First-principles data

With GGA-PBEsol, we obtain for Hg2Pb3Se2Te3 (space group R3m, #160) a formation energy of -0.29 eV atom⁻¹.
Calculations on the magnesium zinc cadmium oxide MgZn5CdO7 (space group Cm, #8) with r²SCAN yield a cell volume per atom of 12.3 A^3/atom.
Calculations on the barium lanthanum copper antimonide BaLaCu2Sb2 (space group P-3m1, #164) with GGA-PBEsol yield a resistivity ρ at 300 K of 93.6 μΩ cm.
Calculations on Cd2SSe (space group P-4m2, #115) with GGA-PBEsol yield a highest Γ-point phonon frequency of the simulation cell of 270.7 cm⁻¹ and a mixing enthalpy with respect to F-43m CdS and F-43m CdSe of 5.752 meV per atom.
With M08-HX, we obtain for double perovskite strontium aluminum niobate (+3% uniaxial deformation along [111]) a theoretical E_gap of 7.51 eV.
Calculations on NbP2Sb2Ti3 (space group P3m1, #156) (+3% axial strain along [0001] at fixed cross-section) with r²SCAN yield an average nearest-neighbor distance of 2.566 Å, a minimum first-shell distance around P of 2.445 Å and a d_max from P to its first coordination shell of 2.494 Å.
With r²SCAN, we obtain for Ga4PSb3 (space group Cm, #8) (-2.4% (001) biaxial strain, out-of-plane dimension fixed) an electronic DOS in a window of about ±0.2 eV centered on the Fermi energy of 0.014 states/eV per atom, an E_strained − E_unstrained of 14.22 meV per atom and a mean in-plane stress σ∥ (positive = tensile) of -3.784 GPa.
With GGA-PBEsol, we obtain for NiCuBi2 (space group P-3m1) a theoretical E_gap of 0.00 eV.
Calculations on Pd4NiAu (space group P4/mmm) with r²SCAN-L yield a cell volume per atom of 15.0 A^3/atom.
Calculations on delta-Al3Pd2 (space group P-3m1, #164) with WC yield a cell volume per atom of 15.9 A^3/atom.
With PET-OMat-S (machine-learned potential), we obtain for intermetallic Pt7Ag (space group Fm-3m, #225) a Hill shear modulus of 55.48 GPa, a Young's modulus (Voigt–Reuss–Hill average) of 153.7 GPa, an elastic constant C11 of 268.6 GPa, an elastic constant C12 of 201.3 GPa, an elastic constant C44 of 77.62 GPa and a Poisson's ratio (Voigt–Reuss–Hill average) of 0.386.
With HSE, we obtain for intermetallic Ti8Mo2CuNi (space group I4/mmm, #139) (remark: doubtful: it includes the strain energy of another functional's geometry) a formation energy of -0.02 eV atom⁻¹.
Calculations on 1T-platinum ditelluride with HSE yield a frequency of the lowest Γ-point optical mode (negative values denote imaginary frequencies) of 116.9 cm⁻¹.
Calculations on As2CdGe2 (space group R-3m, #166) with r²SCAN+rVV10+SOC yield a cell volume per atom of 20.7 A^3/atom.
With MACE-MPA-0 (machine-learned potential), we obtain for CdK2NiS4Sr (space group Cm, #8) a Hill shear modulus of 10.28 GPa, a Young's modulus (Voigt–Reuss–Hill average) of 26.20 GPa, a highest Γ-point phonon frequency of the simulation cell of 271.9 cm⁻¹, a mixing enthalpy with respect to C2/m K2SrCd2S4 and C2/m K2SrNi2S4 of 49.71 meV per atom, a Poisson's ratio (Voigt–Reuss–Hill average) of 0.275 and a polycrystalline longitudinal elastic wave velocity vl of 3.232 km/s.
With LAK, we obtain for intermetallic LiCu3 (space group Pm-3m, #221) ([110]–[001] shear strain: +3.6%) a theoretical E_gap of 0.00 eV.
With GGA-PBEsol, we obtain for In3P2As (space group P-4m2) an elastic constant C33 of 89.03 GPa, an elastic constant C44 of 40.01 GPa, a Poisson's ratio (Voigt–Reuss–Hill average) of 0.293, a HV (empirical estimate) of 4.570 GPa, a polycrystalline longitudinal elastic wave velocity vl of 4.516 km/s and an isotropic aggregate VS of 2.444 km/s.
Calculations on the barium bismuth oxide BaBi2O4 (space group C2/m, #12) with HSE06+D3(BJ) yield a frequency of the lowest Γ-point optical mode (negative values denote imaginary frequencies) of 42.54 cm⁻¹.
With RS-DDH, we obtain for Cu3Sc3SiSe8 (space group P-4) a theoretical E_gap of 2.25 eV.
With SevenNet-l3i5 (machine-learned potential), we obtain for intermetallic Rh4Zn3Al (space group I4/mmm, #139) (remark: without LO-TO splitting) a highest phonon wavenumber at q = 0 (without LO–TO splitting) of 278 cm⁻¹.
Calculations on WC-type tungsten mononitride ([0001]–[1-100] shear strain: +1.5%) with PET-OMat-S (machine-learned potential) (remark: without LO-TO splitting) yield a highest phonon wavenumber at q = 0 (without LO–TO splitting) of 401 cm⁻¹.
Calculations on the cesium sodium rhodium fluoride Cs2NaRhF6 (space group Fm-3m, #225) ((001) biaxial strain, ε = +4.5%) with MN15-L yield a theoretical E_gap of 2.68 eV.
With HSE06+D3(BJ), we obtain for N2S2Sb (space group C2/m, #12) a cell volume per atom of 22.2 A^3/atom.
Calculations on H2Na2SSe (space group Pm, #6) with r²SCAN yield a frequency of the lowest Γ-point optical mode (negative values denote imaginary frequencies) of 67.43 cm⁻¹, a mean electronic dielectric constant ε∞ of 3.311 and a mean long-wavelength refractive index of 1.820.
With HSE, we obtain for Cu2LiS3SeV (space group Cm, #8) a cell volume per atom of 22.7 A^3/atom.
Calculations on K2Ba2GaBO6 (space group Cm) with GGA-PBEsol yield a highest Γ-point phonon frequency of the simulation cell of 1200 cm⁻¹.
With GGA-PBEsol, we obtain for intermetallic Sr2Rh3Sn (space group R-3m, #166) an electronic DOS in a window of about ±0.2 eV centered on the Fermi energy of 0.586 states/eV per atom, a Hill shear modulus of 45.08 GPa, a Young's modulus (Voigt–Reuss–Hill average) of 118.3 GPa, an elastic constant C11 of 167.3 GPa, an elastic constant C12 of 59.93 GPa and an elastic constant C13 of 74.97 GPa.
Calculations on Al2BGaN4 (space group I-42m, #121) ((001) biaxial strain, ε = -1%) with r²SCAN yield a cell volume per atom of 9.3 A^3/atom.
Calculations on Cd4Hg2STe5 (space group P3m1, #156) with PET-OMAD-S (machine-learned potential) yield a Hill shear modulus of 12.73 GPa, a Young's modulus (Voigt–Reuss–Hill average) of 34.61 GPa, an elastic constant C11 of 61.90 GPa, an elastic constant C12 of 31.28 GPa, an elastic constant C13 of 29.17 GPa and an elastic constant C33 of 67.62 GPa.
Calculations on intermetallic VRu2Zn (space group P4/mmm, #123) with WC yield a theoretical E_gap of 0.00 eV.
Calculations on intermetallic Zr2InMg (space group P4/mmm, #123) (fixed Zr2InAl cell) with r²SCAN yield an in-plane ρλ product of 9.789 10⁻¹⁶ Ω m².
With TASK, we obtain for AsBiCaO6 (space group P312, #149) an electron band mass of 0.64 m_0.